## RhCa₂F₈ (C2/m), (100) facet, 9.0 Å thick
SevenNet-l3i5 (machine-learned potential) results
surface energy: 0.44 J/m2

## InCuS₂ (R3m), (112̄0) facet, 5.8 Å thick
GGA-PBEsol results
electron affinity: 4.59 eV
experiment: InCuS2 (chalcopyrite, I-42d): electron affinity 4.04 eV

## W₈V (I4/mmm), (110) facet, 6.6 Å thick
r²SCAN results
surface energy: 3.58 J/m2

## MgLaNO (Pmc21), neutral O vacancy, 32-atom cell, from the pure elements
r²SCAN results
defect formation energy: 6.29 eV

## Li8PtO6 (R-3), N substituting for O, 16.7% N
BLYP results
net spin moment of the cell: 1 μB
largest spin moment on one atom: 0.498 μB

## Ba₂SiS₄ (Ama2), neutral barium vacancy (VBa) (6-fold site), 28-atom simulation cell
r²SCAN results
net spin moment of the cell: 2 μB
largest spin moment on one atom: 0.286 μB

## AgC₂N₂H₄S (P1̄), substitutional phosphorus on the nitrogen site (PN) (2-fold site), 1/12 substitution
HSE results
substitution energy: 1.36 eV

## AgLa₃O₆ (P2/m), (110) facet, 6.4 Å thick
HSE results
electron affinity: 3.49 eV

## MnNaCl₃ (R3̄), (0001) facet, 12.3 Å thick
HSE results
net moment: 1.00 μB/atom

## Sn₄ZnRu (I4/mcm)
GGA-PBEsol results
remark: doubtful: the k-mesh, or the interpolation on it, may be too coarse
density of states within about 0.4 eV of the Fermi level: 0.300 states/eV per atom

## MgSnN2 (I-42d), (110) surface, 8.5 Å film
GGA-PBEsol results
electron affinity: 4.47 eV

## ScIn3GaN5 (R3m), neutral In vacancy (site 2 of 3), 30-atom cell, from the pure elements
r²SCAN results
defect formation energy: 6.26 eV

## Ti₂HfN₃ (P4/nmm), neutral titanium-on-hafnium antisite (TiHf), 48-atom simulation cell
r²SCAN results
density of states within about 0.4 eV of the Fermi level: 0.395 states/eV per atom

## Gd2S3-type Sc₂O₃, (100) facet, 11.2 Å thick
r²SCAN results
surface energy: 0.80 J/m2

## Cu₃Ag₅ (I4mm)
GGA-PBEsol results
remark: without LO-TO splitting
top optical phonon: 211 cm-1

## Al₃GaMg₂O₈ (R3m)
RS-DDH results
calculated band gap: 6.71 eV